First-principles data

According to PBE+SOC, Cd2SSe (space group P3m1) has a wavenumber of the lowest-lying optical phonon at the Brillouin zone centre (negative if imaginary) of 38.59 1/cm.

According to SevenNet-0 (machine-learned potential), monoclinic Pt3Ni3GeSi5 (space group Pm) has a wavenumber of the lowest-lying optical phonon at the Brillouin zone centre (negative if imaginary) of 36.12 1/cm.

According to CHGNet 0.3.0 (machine-learned potential), spherocobaltite (cobaltous carbonate) (uniaxial strain ∥ [0001]: +3%, transverse dimensions constant) has a wavenumber of the lowest-lying optical phonon at the Brillouin zone centre (negative if imaginary) of 70.96 1/cm.

According to PBEsol, ZrHfO4 (space group P21/c) (-0.75% uniaxial strain along [001]) has a wavenumber of the lowest-lying optical phonon at the Brillouin zone centre (negative if imaginary) of 84.68 1/cm.

According to PET-OMat-S (machine-learned potential), trigonal Co5Ag6Ni (space group P3m1) has a wavenumber of the lowest-lying optical phonon at the Brillouin zone centre (negative if imaginary) of 20.15 1/cm.

At the PBE level, cubic strontium titanium trioxide (space group Pm-3m) shows a wavenumber of the lowest-lying optical phonon at the Brillouin zone centre (negative if imaginary) of -134.8 1/cm, a direction-averaged optical dielectric constant of 6.355, a directionally averaged long-wavelength refractive index of 2.521 and a birefringence n∥ − n⊥ relative to the optic axis of 0.000. When it is measured, the electronic permittivity is 5.2 (perovskite) and the refractive index is 2.4028 (at 600 nm). When SrTiO3 (phase not stated) is measured, the size of the birefringence is 0.001 (single crystal, 99% 18O-substituted, ferroelectric, approximate low-temperature maximum, zero field, rotating analyzer).

According to MACE-MPA-0 (machine-learned potential), tetragonal KLa2TaO6 (space group P4mm) has a wavenumber of the lowest-lying optical phonon at the Brillouin zone centre (negative if imaginary) of -111.8 1/cm.

At the MACE-MPA-0+D3(BJ) (machine-learned potential) level, rhombohedral Sn2GeSiO8 (space group R3m) shows a wavenumber of the lowest-lying optical phonon at the Brillouin zone centre (negative if imaginary) of -173.1 1/cm.

According to SevenNet-l3i5 (machine-learned potential), AuAgCd2Pb2 (space group F222) (remark: doubtful: it relaxed to a cell whose proportions differ from the given one's by over 8%) has a wavenumber of the lowest-lying optical phonon at the Brillouin zone centre (negative if imaginary) of 26.76 1/cm.

At the GFN1-xTB (tight binding) level, hexagonal close-packed titanium shows a wavenumber of the lowest-lying optical phonon at the Brillouin zone centre (negative if imaginary) of 152.2 1/cm.

According to MEAM (force field), tetragonal MnNi4 (space group I4/mmm) has a wavenumber of the lowest-lying optical phonon at the Brillouin zone centre (negative if imaginary) of 124.6 1/cm.

At the PBE+D3(BJ) level, trigonal titanium disulphide (space group P-3m1) shows a wavenumber of the lowest-lying optical phonon at the Brillouin zone centre (negative if imaginary) of 170.8 1/cm.

At the PBEsol level, an ultrathin sheet of gallium monotelluride (in-plane strain: -1%, biaxial) shows a wavenumber of the lowest-lying optical phonon at the Brillouin zone centre (negative if imaginary) of 43.07 1/cm.

According to LDA, orthorhombic InGaPAs (space group Pmm2) (ε_biax = -0.75% in the (001) plane) has a wavenumber of the lowest-lying optical phonon at the Brillouin zone centre (negative if imaginary) of 63.86 1/cm.

At the PET-OMat-S (machine-learned potential) level, InGaAlSb3 (space group Imm2) (+1% biaxial strain in the (100) plane) shows a wavenumber of the lowest-lying optical phonon at the Brillouin zone centre (negative if imaginary) of 43.78 1/cm.

According to r²SCAN+rVV10, tetragonal germanous oxide (space group P4/nmm) (under 1.5 GPa) has a wavenumber of the lowest-lying optical phonon at the Brillouin zone centre (negative if imaginary) of 131.2 1/cm.